MACE-MPA-0 (machine-learned potential) gives cubic Zr3TiO8 (P-43m, no. 215) (+2.4% (001) biaxial strain) a volume of 11.7 Å³ per atom.
r2SCAN+rVV10 predicts that Ti3ZrO (Pm-3m) has a volume of 15.2 Å³ per atom.
r2SCAN meta-GGA gives CuSn5Sb4 (I4/mmm) a volume of 27.2 Å³ per atom.
EAM (force field) gives orthorhombic CoPt2Cu3 (Pmmm, no. 47) a volume of 12.3 Å³ per atom.